DFT results

crystal  symmetry  method  result
tetragonal Al2AsSb  P-4m2, #115  PET-OMAD-S (machine-learned potential)  shear modulus (Hill average) 32.51 GPa; Young's modulus (Hill average) 82.10 GPa; elastic constant C11 106.8 GPa; elastic constant C12 23.61 GPa; elastic constant C13 42.93 GPa; elastic constant C33 86.14 GPa
monoclinic Mg4Pb2Se5S  C2/m, #12  MACE-MPA-0+D3(BJ) (machine-learned potential)  shear modulus (Hill average) 34.71 GPa; Young's modulus (Hill average) 87.71 GPa; highest zone-centre vibration of the computed cell 313.9 cm⁻¹; energy of mixing from Mg2PbS3 and Mg2PbSe3 in the P-3m1 structure 4.046 meV/atom; Poisson's ratio (Hill average) 0.263; longitudinal speed of sound in a polycrystal 4.315 km/s
trigonal WMoPtAl9  P312, #149  MACE-MPA-0 (machine-learned potential)  shear modulus (Hill average) 69.74 GPa; Young's modulus (Hill average) 181.5 GPa; elastic constant C11 226.6 GPa; elastic constant C12 113.3 GPa; elastic constant C13 99.21 GPa; elastic constant C33 301.4 GPa
orthorhombic CsRbLi2Hg2Se4  Cmm2, #35  PET-MAD-S 1.6 (machine-learned potential)  shear modulus (Hill average) 9.07 GPa; Young's modulus (Hill average) 23.33 GPa; Poisson's ratio (Hill average) 0.286; longitudinal speed of sound in a polycrystal 2.397 km/s; transverse speed of sound in a polycrystal 1.313 km/s; elastic Debye temperature 140.3 K
WRh2  Cmcm  SevenNet-0 (machine-learned potential)  shear modulus (Hill average) 59.52 GPa; Young's modulus (Hill average) 167.5 GPa; Poisson's ratio (Hill average) 0.407; longitudinal speed of sound in a polycrystal 5.087 km/s; transverse speed of sound in a polycrystal 2.014 km/s; elastic Debye temperature 277.4 K
HfAsP  P4/nmm  PET-MAD-S 1.6 (machine-learned potential)  shear modulus (Hill average) 69.49 GPa; Young's modulus (Hill average) 171.6 GPa; elastic constant C11 183.4 GPa; elastic constant C12 72.93 GPa; elastic constant C13 54.78 GPa; elastic constant C33 241.0 GPa
TiCu2  P6/mmm  EAM (force field)  shear modulus (Hill average) 43.32 GPa; Young's modulus (Hill average) 114.0 GPa; elastic constant C11 190.6 GPa; elastic constant C12 78.91 GPa; elastic constant C13 48.04 GPa; elastic constant C33 200.4 GPa
monoclinic SrMg4S2O3  Cm, #8  MACE-MPA-0 (machine-learned potential)  shear modulus (Hill average) 19.70 GPa; Young's modulus (Hill average) 53.55 GPa; highest zone-centre vibration of the computed cell 508.3 cm⁻¹; Poisson's ratio (Hill average) 0.359; longitudinal speed of sound in a polycrystal 5.385 km/s; transverse speed of sound in a polycrystal 2.522 km/s